Calculated properties

At the r2SCAN+U level, Ni₂HgO₃ in R-3m, #166 shows a largest atomic moment of 1.67 μB, a magnetisation of 0.00 T and a lead of parallel spins over the best other order of -52 meV per magnetic atom.

According to r²SCAN, Sr3Y2Sb4 in C2/c has a volume of 33 Å³ per atom.